First-principles data

According to PET-MAD-S 1.6 (machine-learned potential), In3PAsSb (Cm) has a lowest optical phonon at the zone centre (negative if imaginary) of 48.51 cm⁻¹.

According to PET-OMAD-S (machine-learned potential), ZrHfN (Pmn21) has a lowest optical phonon at the zone centre (negative if imaginary) of 108.6 cm⁻¹.